DFT results

We ran r²SCAN ΔSCF on r²SCAN+rVV10 geometries on an N atom (in C8H14HfNO; bonded to 2 C and Hf) of the adsorbed product of the step O-Hf(C5H5)(NMe2)2* + MeOH → O-Hf(C5H5)(NMe2)(OMe)* + HNMe2 (earlier: HfCp(NMe2)3 binds at O-H and loses NMe2 as HNMe2) on α-cristobalite SiO2(101) with 4.9 single silanols per nm² (coverage 0.61 per nm²) (remark: not checked against measurements; the product may have lower forms) and found that its N 1s CLS (reference: N bonded to 2 C and 1 Hf in CpHf(NMe2)3 gas) is 0.21 eV, its initial-state component of the N 1s chemical shift with respect to N with one Hf and 2 C neighbours in cyclopentadienyl tris(dimethylamino)hafnium vapour is 0.69 eV and its screening part of the nitrogen 1s core-level shift measured from N with 2 C and one Hf as bonded neighbours in CpHf(NMe2)3 vapour is -0.48 eV.